First-principles data

r²SCAN on r²SCAN+rVV10 geometries predicts that the adsorbed product of the step NH3 → NH2* + H* (NH3 dissociates at a bond to H) on Pt(111) (clean surface) (θ = 0.94 nm⁻²) (remark: the program warned about the relaxation's electronic state; the product may have lower forms) has a work function with the adsorbate present of 5.14 eV. r²SCAN on r²SCAN+rVV10 geometries predicts that intact adsorbed CF2 on (111) surface of TiN with a full oxygen overlayer where the next nitrogen layer would lie and hydrogen on every third oxygen atom (θ = 1.08 nm⁻²) (remark: an idealized termination; at best metastable, as a reacted form is lower) has a work function with the adsorbate present of 4.03 eV.